[revPBE] BaSrTi2O6 (P4mm), -1.6% uniaxial strain along [110]: electron effective mass = 0.59 m_e